Calculated properties

## calcium ruthenium oxide (Ca4RuO6) (R-3c, no. 167), at 300 K
r²SCAN results
lattice thermal conductivity: 5.1 W/(m K)
isotopically pure lattice thermal conductivity: 5.1 W/(m K)
lattice thermal conductivity in 100 nm grains: 3.9 W/(m K)
lattice thermal diffusivity: 1.9 mm²/s
isochoric heat capacity: 2.65 MJ/(m³ K)
heat capacity weighted anharmonic linewidth percent of frequency: 2.1

## Sc-Ir-Pd-Sn compound Sc3Ir2PdSn3 (P-62m, no. 189)
r²SCAN results
phonon-limited resistivity at 300 K: 47.0 μΩ cm

## yttrium indium selenide (YInSe2) (R-3m, no. 166)
r²SCAN + SOC results
remark: The undoped crystal's own electrons and holes change the coefficient by 10 μV/K or more up to 10¹⁸ per cm³ at 900 K, and the second set's often at heavier doping and lower temperature too. Those values hang on the gap, and on giving electrons and holes the same relaxation time. r2SCAN usually makes a gap too narrow. HSE06 gives these bands a gap of 1.15 eV
undoped Seebeck coefficient (a, 600 K): 27 μV/K
undoped Seebeck coefficient (a, 900 K): 0 μV/K
undoped Seebeck coefficient (c, 600 K): 737 μV/K
undoped Seebeck coefficient (c, 900 K): 489 μV/K

## cesium magnesium iodide (CsMgI3) (P63/mmc, no. 194), mobile electrons
HSE06 + SOC results
Seebeck coefficient at 600 K (doping 1e+18 per cm³): -550 μV/K
Seebeck coefficient at 600 K (doping 1e+19 per cm³): -353 μV/K
Seebeck coefficient at 600 K (doping 1e+20 per cm³): -173 μV/K
Seebeck coefficient at 600 K (doping 1e+21 per cm³): -55 μV/K

## Ni (Fm-3m, no. 225)
GGA-PBEsol results
current weighted mean free path at 300 K: 70 nm
currents spin polarisation towards the majority: 73 %

## K2ZrGe2O7 (C2/c, no. 15), at 600 K
r²SCAN results
lattice thermal conductivity (a): 1.5 W/(m K)
lattice thermal conductivity (b): 1.5 W/(m K)
lattice thermal conductivity (c): 1.4 W/(m K)

## barium magnesium selenide (Ba2MgSe3) (Pnma, no. 62), at 300 K
r²SCAN+rVV10 results
lattice thermal conductivity within one 100 nm grain (a): 1.2 W/(m K)
lattice thermal conductivity within one 100 nm grain (b): 2.0 W/(m K)
lattice thermal conductivity within one 100 nm grain (c): 0.91 W/(m K)

## 1T-TiTe2 (P-3m1, no. 164), at 300 K
r²SCAN+rVV10 results
median speed (heat carriers along the worst direction): 0.96 km/s
median lifetime (heat carriers along the worst direction): 52 ps